Simulation summary

1. Cu2CdSiS2Se2 (#42): LDA hole mass (harmonic mean over directions) 0.391 m_e
2. FeB-type HfB (Pnma): PBEsol bulk modulus 208 GPa
3. InSbSeTe2 (#12), uniaxially strained by +3% along [010], zero transverse strain: r2SCAN+D3(BJ) lowest optical phonon at the zone centre (negative if imaginary) 36.73 cm⁻¹
4. Hf2IrPd (I4/mmm): PBEsol density 15.67 g/cm³, mean distance to the nearest neighbour 2.826 Å, lattice constant a 4.622 Å, lattice constant c 6.504 Å, mean distance from the Ir site to its 8 nearest neighbours 2.826 Å